Task: estimate the r2SCAN on r2SCAN+rVV10 geometries result for a surface O atom (bonded to 2 H and Hf; donating an H bond to O; 0.1 Å above the adsorbate-free surface's top heavy atom) beside reacted SF4 (split into F3S (on O) and F (on Hf)) on OH-terminated m-HfO2(-111) (terminal OH: 2.3 nm⁻², bridging OH: 2.3 nm⁻²) (areal coverage of 0.76 per square nanometer) (remark: other products may be lower).
Answer: atoms-in-molecules (AIM) charge on O in the ground state -1.30 e and QTAIM charge of O in the presence of the core hole, including the hole's charge -1.03 e